When a surface Ru atom (bonded to 9 Ru, and to O of the adsorbate; level with the adsorbate-free surface's top heavy atom) beside intact adsorbed H2O on adsorbate-free Ru (0001) facet (0.99 nm⁻² coverage) is calculated with r2SCAN+rVV10, the d_min(Ru–Ru) is 2.59 Å, the largest bond length d(Ru–Ru) is 2.72 Å and the interatomic distance of the Ru-O bond (substrate to adsorbate) is 2.26 Å.